First-principles data

crystal	symmetry	functional	remark	net spin moment [μ_B/atom]
Pd<sub>15</sub>B<sub>2</sub>	P3, No. 143	r2SCAN	the magnetic order is undecided	0.11
TaSeCl	P31m	vdW-DF-cx	-	0.00
EuHfS<sub>3</sub>	Pnma, No. 62	r2SCAN	-	0.00
BaSrSn	Pnma	r2SCAN+rVV10	-	0.00
Ba<sub>3</sub>Ga<sub>4</sub>O<sub>6</sub>(AsO<sub>4</sub>)<sub>2</sub>	P321, No. 150	r2SCAN	-	0.00
Sc<sub>4</sub>As<sub>3</sub>Te	Pm-3m, No. 221	r2SCAN+rVV10	-	0.00
AgBO2	I-42d	HSE06+D3	-	0.00
Pb2Ta2O7	Ima2	r2SCAN+rVV10	-	0.00